First-principles data

Q: What does r2SCAN give for HfPd4Al3 (R-3m)?
A: The mean Bader charge (Hf) is 1.77 e, the mean Bader charge (Pd) is -1.65 e and the mean Bader charge (Al) is 1.61 e.